Computed values

Crystal	Symmetry	Functional	Remark	Energy relative to the ordered Pn-3m structure [meV atom⁻¹]
Ni2InSn3	P4_2/mcm	BEEF-vdW	doubtful: it includes the strain energy of another functional's geometry	5.846